r²SCAN predicts that TlCa5Ge9O24 (space group P1) has a heat of formation of -2.2 eV atom⁻¹.
r²SCAN gives a Ta₂NiRhBe₂(130) slab (space group Cmcm, No. 63) (NM calculation) a WF of 4.7 eV.
r²SCAN gives a K₂AgSbO₄(211) slab (space group P4/mmm, No. 123) a surface formation energy of 0.7 J/m2.
r2SCAN+rVV10 predicts that Co2Ni5Ga4Sb4 (space group C2/m) has a volume of 15 Å³ per atom.
RPBE predicts that a NbZn₂Al(112) slab (space group P4₂/mmc, No. 131) has a CO adsorption energy using the revised PBE functional of Hammer, Hansen and Nørskov of -1.93 eV.
HSE predicts that lead nickelate (space group R3̄, No. 148) has a volume of 12 Å³ per atom.
r²SCAN predicts that YIn₂O₂ (space group P3̄m1, No. 164) has a net magnetic moment μ of 0.0 μB per atom.
r2SCAN+rVV10 gives Ca₂TeS (space group R3̄m, No. 166) a shear modulus of 34 GPa and an elastic modulus of 84 GPa.